We ran r2SCAN+rVV10 on a zero-bias junction of FE ZrO₂(001) (Pca2_1) with O-terminated RuO₂(100) on both sides (8 cation planes thick, rutile RuO2 strained to fit the film, abrupt single-domain model, polarization counted from cubic fluorite, polarized from bottom to top, with one O moved from the film's outermost layer into the electrode at the top interface, one per 80 Å², neutral cell, planes counted from the interface that the polarization points away from) (remark: not checked against measurements; an electrode reconstructed; the film's middle turned into the tetragonal phase) and found that its defect-induced band shift relative to the Fermi level in cation plane 7 is -0.17 eV and its defect-induced band shift relative to the Fermi level in cation plane 8 is -0.13 eV.